DFT results

[r²SCAN+U+rVV10] AgVBr4 [C2/c]: V/N = 26.6 Å^3/atom
[r2SCAN] SnFeTi [Pnma]: number of electrons in occupied 3d states per Ti atom = 3.0, occupied Ti 3d band center relative to the Fermi level = -1.87 eV, number of electrons in occupied 3d states per Fe atom = 6.8, occupied Fe 3d band center relative to the Fermi level = -2.87 eV, number of electrons in occupied 5s states per Sn atom = 1.4, occupied Sn 5s band center relative to the Fermi level = -8.56 eV
[r2SCAN] ZnMgBaSi2 [I-4m2]: number of electrons in occupied 5p states per Ba atom = 6.0, occupied Ba 5p band center relative to the Fermi level = -13.79 eV, number of electrons in occupied 3d states per Zn atom = 10, occupied Zn 3d band center relative to the Fermi level = -7.65 eV, number of electrons in occupied 3p states per Si atom = 3.9, occupied Si 3p band center relative to the Fermi level = -2.72 eV
[r2SCAN] MoFeSi [F-43m]: DOS(E_F) = 0.037 per eV per atom
[r²SCAN+rVV10] BiZnSrSb [I4/mmm]: distance between the nearest zinc and antimony atoms = 2.77 Å, closest Bi–Bi contact distance = 3.17 Å, distance between the nearest strontium and antimony atoms = 3.43 Å
[r2SCAN] CaEuReH6 [F-43m]: distance to the convex hull = 2 meV/atom, cohesion energy = 3.39 eV/atom, D_calc = 6.38 g/cm3, formation energy per atom including spin-orbit coupling = -0.513 eV/atom
[r2SCAN] Al9LaSr2 [R-3m]: elastic tensor component C11 = 116 GPa, elastic tensor component C12 = 33.5 GPa, elastic tensor component C13 = 34.3 GPa, elastic tensor component C33 = 126 GPa, elastic tensor component C44 = 40.6 GPa, elastic tensor component C14 = -7.9 GPa
[r2SCAN] Sn2Sr3O7 [I4/mmm]: ab-plane effective electron mass = 0.31 m₀, electron effective mass along [001] = 0.48 m₀
[r²SCAN+U+rVV10] CoBiTlCl6 [P312]: cobalt site moment = 2.69 Bohr magnetons, chlorine site moment = 0.03 Bohr magnetons
[r2SCAN] Ti2NiPt [P4/mmm]: unsigned on-site spin magnetic moment (Ti, w/ SOC) = 0.52 Bohr magnetons
[r2SCAN] CaHF3 [Cmce]: number of electrons in occupied 1s states per H atom = 0.3, hydrogen 1s band centre (filled states only, valence band top at zero) = -5.66 eV, number of electrons in occupied 2p states per F atom = 5.7, fluorine 2p band centre (filled states only, valence band top at zero) = -1.41 eV
[r2SCAN] Ta7Cu3O19 [P6_3/m]: splitting of the top two valence bands = 0.00 eV
[r2SCAN] V3GaC2 [P63/mmc]: wavelength of the dip in R(λ) = 480 nm, reflectance at the dip = 45 %
[r2SCAN] Ca4ScGa5 [P4/mmm]: ε_2^inter(3 eV) = 10, ε_2^inter(5 eV) = 5.0
[r²SCAN+rVV10] C17H15NO [P-1]: number of electrons in occupied 2p states per C atom = 2.8, carbon 2p band centre (filled states only, valence band top at zero) = -5.08 eV, number of electrons in occupied 1s states per H atom = 0.7, hydrogen 1s band centre (filled states only, valence band top at zero) = -6.15 eV, number of electrons in occupied 2p states per O atom = 4.6, oxygen 2p band centre (filled states only, valence band top at zero) = -4.00 eV
[r2SCAN] CuYSrSe3 [Pnma]: distance to the convex hull = 0.0 meV/atom, cohesion energy = 4.70 eV/atom, D_calc = 5.37 g/cm3
[r²SCAN+rVV10] KGe3As3 [Pnma]: average QTAIM atomic volume of K = 22.6 Å³, average QTAIM atomic volume of Ge = 21.0 Å³, average QTAIM atomic volume of As = 30.6 Å³
[r2SCAN] Ag5SbSe4 [Cmc2_1]: average electron effective mass = 0.16 m₀
[r2SCAN] L12 Ru3Nb: G-modulus = 134 GPa, Young's modulus (Y) = 349 GPa, lateral contraction ratio ν = 0.30, D_calc = 11.3 g/cm3, bulk modulus (K) = 288 GPa, universal anisotropy = 0.66
[r2SCAN] Pt2RhTa [P4/mmm]: lightness (L*) = 82, CIE a* = -1, b* coordinate in CIELAB colour space = 2, colour coordinate C* (CIELAB) = 2
[r²SCAN+rVV10] GdRbSiSe4 [P2_1]: density of states effective mass for electrons = 43 m₀, N_C (300 K) = 7.1e+21 cm^-3, energy distance to the next-lowest conduction band with the same spin orientation = 0.00 eV, hole eff. mass = 0.92 m₀, hole DOS effective mass = 2.2 m₀, valence-band effective DOS at room temperature = 8.4e+19 cm^-3
[r²SCAN+U shifted to the HSE06 gap] SrCo2As2O8 [P-1]: RI (long-wavelength limit) = 1.81, high-frequency relative permittivity = 3.29, index of refraction n for 589 nm light = 1.84, zero-frequency electronic birefringence Δn(0) = 0.038, birefringence Δn at 589 nm = 0.041, reciprocal dispersive power = 40
[r2SCAN] Sn3Np [Pm-3m], 237Np Mössbauer spectrum: isomer shift at Np nuclei (NpAl2 standard) = 22 mm/s
[r2SCAN] BaIn2Sn4 [Cmmm]: volume-specific absorption cross-section σ_abs/V of a small sphere in H₂O (400–700 nm) = 11 μm²/μm³, volume-specific absorption cross-section σ_abs/V of a small sphere in H₂O (700–1350 nm) = 3.2 μm²/μm³
[r2SCAN] PtY4S3 [Cmmm]: worst-axis ρ_0λ = 29.9 ×10⁻¹⁶ Ω m²
[r2SCAN] Co4Zr2HfAs4 [Pm]: magnetic moment per atom = 0.00 μB/atom
[r2SCAN] CuCo [R-3m]: Cu quadrupolar coupling magnitude = 1.76 MHz, highest ν_NQR(Cu) = 0.879 MHz
[r2SCAN] SnPtCu2 [Pmmn]: DOS(E_F) = 0.36 per eV per atom
[r²SCAN+rVV10] Na2CeScSe4 [P2/m]: number of electrons in occupied 5d states per Ce atom = 1.8, number of electrons in occupied 4f states per Ce atom = 1.2, cerium 4f band centre (filled states only, valence band top at zero) = -0.32 eV, number of electrons in occupied 3d states per Sc atom = 1.5, number of electrons in occupied 4p states per Se atom = 4.8, selenium 4p band centre (filled states only, valence band top at zero) = -3.14 eV
[r2SCAN] SnRhCoZr [F-43m]: reflectance (λ = 450 nm) = 47 %, reflectance (λ = 550 nm) = 56 %, reflectance (λ = 633 nm) = 50 %, reflectance (λ = 650 nm) = 49 %
[r²SCAN+U] SnCeNaCl6 [P-31c]: cerium site moment = 0.99 Bohr magnetons
[r2SCAN] Ga4Ti2Tb [I4/mmm]: average Bader charge of Tb = 1.44 e, average Bader charge of Ti = 1.03 e, average Bader charge of Ga = -0.88 e